the reaction TiCp2(NH)* → TiCp(NH)* + (Cp)* on N/Ti-terminated TiN(100) was studied in optB88-vdW//rev-vdW-DF2 (remark: this method puts whole depositions too far uphill), where its ΔE_rxn (species adsorbed separately) equals 0.18 eV.
Within r²SCAN+rVV10//rev-vdW-DF2, the H-elimination step cyclo[C(CH2CH3)(SiH2)CHCHCHCH]* → cyclo[C(CH2CH3)(SiH)CHCHCHCH]* + H* on a CoSi2(110) slab with Co/Si termination (remark: not checked against measurements) is found to have a ΔE_rxn (species adsorbed separately) of 0.04 eV.
Within RPBE//rev-vdW-DF2, the elementary step CHC(O)CC(O)O* + O* → CC(O)CC(O)O* + OH* on Ir(100) (remark: not checked against measurements) is found to have a ΔE_rxn (species adsorbed separately) of 0.19 eV.
Within r²SCAN+rVV10//rev-vdW-DF2, the reaction CNH2* → CNH* + H* on Al-terminated D023-ZrAl3(110) (remark: not checked against measurements) is found to have a ΔE_rxn (species adsorbed separately) of 0.07 eV.
The reaction Si2Cl6(g) → SiCl3* + SiCl3* (dissociative adsorption; the two halves go to opposite ends of two neighbouring dimers) at whichever two nearby dimer atoms give the lowest path (bare Ge and bare Ge) on clean Ge(001) 2×1 (cell cross-section 2.56 nm² parallel to the surface) was studied in rev-vdW-DF2//r²SCAN+rVV10 (remark: not checked against measurements), where its energy of reaction, from isolated reactants to product equals -1.89 eV.
The reaction O-AlMe(OiPr)* + H2O → O-Al(OH)(OiPr)* + CH4 (co-reactant's ligand exchange; following O-H* + AlMe2(OiPr) → O-AlMe(OiPr)* + CH4; the grafted Al is bonded to one O and one OH of the surface) on hydroxylated α-Al2O3(0001), with 15.3 bridging OH per nm² (1.37 nm² cell) was studied in rev-vdW-DF2//r²SCAN+rVV10 (remark: not checked against measurements), where its energy of reaction from isolated reactants to isolated products, at the best site identified equals -1.66 eV.
Within optB88-vdW//rev-vdW-DF2, the reaction SiBrCH3* → SiCH3* + Br* on Si-terminated HfSi(210) (axes b < c < a) (remark: not checked against measurements) is found to have a ΔE_rxn (species adsorbed separately) of 0.16 eV.
the reaction SiH3CH3* → CH3* + SiH3* on Si-terminated NbSi2(10-12) precovered with 7.8 CH3 per nm² (1.53 nm² of surface per periodic cell) was studied in RPBE//rev-vdW-DF2 (remark: not checked against measurements; the surface itself rearranges; the layer rearranges into a higher form than its reference, and a lower one may exist; may include a further rebuilding of the surface), where its ΔE_rxn (species adsorbed separately) equals 1.20 eV.
Within rev-vdW-DF2, the reaction CH2CCH* → CH2C* + CH* on Pt(111) (remark: not checked against measurements) is found to have a ΔE_rxn (species adsorbed separately) of -0.59 eV.
the SiI2-elimination step cyclo[CH(SiI2)CHCHCHCH]* → (Cp)* + SiI2* on a Ni/Si-terminated NiSi(010) slab (cell axes ordered b < a < c) was studied in RPBE//rev-vdW-DF2 (remark: not checked against measurements; a bond is so stretched that an adsorbate may be little more than its pieces), where its ΔE_rxn (species adsorbed separately) equals -0.46 eV.
Within rev-vdW-DF2 on r²SCAN+rVV10 geometries, the reaction Si-Si + HCl → Si-Cl + H-Si of one molecule with one Si-Si bond in non-crystalline SiOₓ of composition x = 1.5 (Si44O66 cell) (cleaving one typical 2.31 Å bond, attacked Si center with 1 O and 3 Si ligands, leaving Si with 3 O and 1 Si, angles to the bond at the leaving atom 105°, 111° and 116°) (remark: the same calculation in r2SCAN+rVV10 missed its lab check on reaction energies; the glass is a bond-switching model) is found to have an energy of reaction from the separated gas molecule and glass, negative when energetically favored of 0.01 eV.
the reaction N2O* → N2* + O* on Ru(0001) precovered with 1.3 PhEt per nm² (1.59 nm² cell, PhEt: ethylbenzene) was studied in rev-vdW-DF2 (remark: not checked against measurements), where its ΔE_rxn (species adsorbed separately) equals -2.63 eV.
The reaction Ge-Ge + NH3 → Ge-NH2 + H-Ge of one molecule with one Ge-Ge bond in amorphous phase of GeSe (single bond picked as typical, 2.6 Å, attacked Ge with Se/Ge neighbour counts 3/1, leaving Ge with Se/Ge counts 2/1, angles 94° and 103° to the bond) was studied in r²SCAN+rVV10 (remark: this method missed its lab check on reaction energies; a learned potential made the glass; the attacked bond doesn't fully break), where its energy of reaction from the separated gas molecule and glass, negative when energetically favored equals 1.56 eV.
the bond-breaking step that turns adsorbed CHCCH into adsorbed CHCC plus hydrogen adatom on Al/Ru-terminated RuAl(110) was studied in rev-vdW-DF2 (remark: not checked against measurements), where its ΔE_rxn (species adsorbed separately) equals -0.28 eV.
Within RPBE//rev-vdW-DF2, the reaction CHCN* → CH* + CN* on Al/Cu-terminated η2-CuAl(001) (axes b < c < a) (remark: not checked against measurements) is found to have a ΔE_rxn (species adsorbed separately) of 0.65 eV.
The reaction O-AlEt2* + H2O → O-AlEt(OH)* + C2H6 (co-reactant's ligand exchange; following O-H* + AlEt3 → O-AlEt2* + C2H6; the grafted Al is bonded to two O of the surface) on hydroxylated monoclinic ZrO2(-111) surface bearing 4.5 bridging OH per nm² (calculated in a cell of 1.33 square nanometers) was studied in RPBE//r²SCAN+rVV10 (remark: not checked against measurements; other bonds change too), where its reaction energy with reactants and products at infinite separation equals -2.20 eV, its reaction energy ΔE_r before product desorption, referenced to the separated reactants equals -1.97 eV and its E_des of the gas-phase product equals -0.23 eV.
the surface reaction H2O_ads → OH_ads + H_ads on Mo(110) with 4.5 × 10¹⁴ cm⁻² of preadsorbed N(CH3)2 (1.12 nm² of surface per periodic cell) was studied in optB88-vdW//rev-vdW-DF2 (remark: not checked against measurements), where its ΔE_rxn (species adsorbed separately) equals -1.46 eV.
Within optB88-vdW//rev-vdW-DF2, the reaction Ti(cyclo[CCHCHCHCHCH])(C6H6)* → Ti(C6H6)* + cyclo[CCHCHCHCHCH]* on Si/Ti-terminated C54-TiSi2(131) (axes a < b < c) (remark: this method puts whole depositions too far uphill) is found to have a ΔE_rxn (species adsorbed separately) of -0.24 eV.
the reaction SiBr2(CH3)2* → SiBr2CH3* + CH3* on W(110) was studied in RPBE//rev-vdW-DF2 (remark: not checked against measurements), where its ΔE_rxn (species adsorbed separately) equals -1.23 eV.
Within optB88-vdW//rev-vdW-DF2, the reaction AlH(N(CH3)3)* → AlH* + N(CH3)3* on Al/Cu-terminated θ-CuAl2(101) (remark: this method puts whole depositions too far uphill) is found to have a ΔE_rxn (species adsorbed separately) of 0.22 eV.
The etch step (*Ge)(*Si)GeH2 + H(g) → (*Si)GeH3 + *Ge• (H• breaking the Ge-Ge back bond; once the site has reacted with 1 H2) on Si0.5Ge0.5(100)-(2×1), with one H on each dimer atom (at a site with one Ge that starts bonded to H at 1.53, H at 1.54, Si at 2.39 and Ge at 2.43 Å, whose 2.43 Å bond breaks, 1.22 nm² cell) was studied in HSE06-D3(BJ)//r²SCAN+rVV10 (remark: not checked against measurements; one random arrangement of the alloy), where its ΔE_rxn from isolated reactants to product equals -0.94 eV.
The reaction Ta-O + CH3OH → Ta-OCH3 + H-O of one molecule with one Ta-O bond in amorphous Ta2O5 (at one 1.9 Å bond picked for a low transition state, with the attacked Ta bonded to 6 O, and the leaving O to 2 Ta at an angle of 130° to the bond) was studied in r²SCAN on r²SCAN+rVV10 geometries (remark: the same calculation in r2SCAN+rVV10 missed its lab check on reaction energies; a learned potential made the glass; other bonds change too; the search is unsure in glasses with a metal; the attacked bond doesn't fully break), where its energy of reaction from the separated gas molecule and glass, negative when energetically favored equals -0.12 eV.
Within rev-vdW-DF2//r²SCAN+rVV10, the reaction H* + H* → H2(g) (recombinative desorption) at two bonded surface atoms (Ga-H and P-H) on otherwise uncovered GaP(110) (calculated in a cell of 1.25 square nanometers) (remark: not checked against measurements) is found to have a reaction energy to the separated products of 0.38 eV.
The etch step COF2(g) → COF (on 1 O) + F (on 1 W) (COF2 breaking its C-F bond) on clean (001)-oriented slab of monoclinic WO3 (simulation cell with a 1.08 nm² cross-section parallel to the surface) was studied in RPBE//r²SCAN+rVV10 (remark: not checked against measurements), where its reaction energy referenced to the separated reactants equals 0.47 eV.
Si2H6* → SiH3SiH2* + H* on acac-precovered Rh(211) (1.7 acac/nm²) (1.78 nm² cell, acac: acetylacetonate) was studied in rev-vdW-DF2 (remark: not checked against measurements; it may split as it lands), where its ΔE_rxn (species adsorbed separately) equals -1.97 eV.
Within RPBE//rev-vdW-DF2, the reaction Ni(EtCp)* → Ni(cyclo[C(CHCH3)CHCHCHCH])* + H* on Al-terminated Ni2Al3(10-11) (remark: this method puts whole depositions too far uphill) is found to have a ΔE_rxn (species adsorbed separately) of -0.01 eV.
the reaction Si2H6* → 2 SiH3* on Ru/Si-terminated CsCl-type RuSi(110) precovered with 7.2 Cl per nm² (0.97 nm² of surface per periodic cell) was studied in rev-vdW-DF2 (remark: not checked against measurements; the surface itself rearranges; the layer rearranges into a higher form than its reference, and a lower one may exist), where its ΔE_rxn (species adsorbed separately) equals 0.08 eV.
The reaction OH* + HCOOH → O2CH* + H2O (surface group's replacement) on wurtzite ZnO(0001) with a bridging hydroxyl coverage of 5.6 OH/nm² (cell cross-section 1.08 nm² parallel to the surface) was studied in r²SCAN+rVV10 (remark: not checked against measurements; the polar slab has an unscreened field), where its energy of reaction from isolated reactants to isolated products, at the best site identified equals -1.05 eV.
The reaction B-C + CH3OH → B-OCH3 + H-C of one molecule with one B-C bond in Si28B24N54C8H10 model of amorphous SiBCN with 8 at.% hydrogen (one bond picked for low TS energy, r = 1.65 Å, attacked B coordination: 2 N + 1 C, leaving C coordination: 3 B + 1 Si (103°, 113°, 117° to the bond)) was studied in rev-vdW-DF2 on r²SCAN+rVV10 geometries (remark: the same calculation in r2SCAN+rVV10 missed its lab check on reaction energies; the glass is a bond-switching model; this glass's gap and easiest reactions may be those of defects), where its energy of reaction from the separated gas molecule and glass, negative when energetically favored equals -0.97 eV.
The reaction Si-Si + H2 → Si-H + H-Si of one molecule with one Si-Si bond in non-crystalline SiOₓ of composition x = 1.75 (Si40O70 cell) (cleaving one typical 2.35 Å bond, attacked Si center with 3 O and 1 Si ligands, leaving Si with 3 O and 1 Si, angles to the bond at the leaving atom 105°, 112° and 116°) was studied in r²SCAN on r²SCAN+rVV10 geometries (remark: the same calculation in r2SCAN+rVV10 missed its lab check on reaction energies; the glass is a bond-switching model), where its energy of reaction from the separated gas molecule and glass, negative when energetically favored equals 0.19 eV.
Within r²SCAN+rVV10, the reaction Zn-O + H2S → Zn-SH + H-O of one molecule with one Zn-O bond in amorphous phase of InGaZnO4 (at one 1.97 Å bond picked for a low transition state and for a low product, with the attacked Zn bonded to 4 O, and the leaving O to 2 Zn and 2 In at angles of 84°, 113° and 166° to the bond) (remark: this method missed its lab check on reaction energies; a learned potential made the glass; other bonds change too; the search is unsure in glasses with a metal; the attacked bond doesn't fully break) is found to have an energy of reaction from the separated gas molecule and glass, negative when energetically favored of -0.32 eV.
SiBr2Cl(ads) → SiBrCl(ads) + Br(ads) on tetragonal MoSi2(110) (Mo/Si termination) was studied in optB88-vdW//rev-vdW-DF2 (remark: not checked against measurements), where its ΔE_rxn (species adsorbed separately) equals -0.06 eV.